ordered Cd$_{0.5}$Zn$_{0.5}$O (space group P3m1), -2.25% biaxial strain in the (0001) plane, other dimensions held
functional: DFT (PBEsol)
mean distance to the nearest neighbour: 1.991 Å
shortest distance from O to its first shell of neighbours: 1.913 Å
longest distance from O to its first shell of neighbours: 2.161 Å

Sr4Fe4O11 (space group Cmmm), -2% uniaxial strain along [001]
functional: MACE-MPA-0 (machine-learned potential)
energy relative to the unstrained cell: 3.657 meV/atom
uniaxial stress, positive in tension: -4.581 GPa

Cd$_6$S$_3$Se$_2$Te (space group P31m), +1.5% uniaxial strain along [1-100]
functional: Stillinger-Weber (force field)
volume: 27.4 Å³/atom

SiO2 (space group Imma)
functional: DFT-LDA
remark: doubtful: it includes the strain energy of another functional's geometry
energy of formation: -2.96 eV/atom
experiment: SiO2 (alpha, P3121): formation enthalpy = -3.1471 eV/atom (298 K)

Al$_3$PAs$_2$ (space group P3m1)
functional: GW (G0W0 from PBE)
calculated smallest direct gap: 2.859 eV

InGa$_2$PBi$_2$ (space group I$\bar{4}$m2), +2% uniaxial strain along [100]
functional: SevenNet-0 (machine-learned potential)
energy relative to the unstrained cell: 0.485 meV/atom
uniaxial stress, positive in tension: 0.257 GPa

beta-Sn (space group I4$_1$/amd), -1.5% biaxial strain in the (001) plane
functional: PBE+SOC
density of states within about 0.2 eV of the Fermi level: 0.481 states/eV per atom
mean Fermi velocity: 12.14 10⁵ m/s

AuAlTe$_2$ (space group P$\bar{3}$m1)
functional: DFT (PBEsol)
density of states within about 0.2 eV of the Fermi level: 0.358 states/eV per atom
mean Fermi velocity: 6.933 10⁵ m/s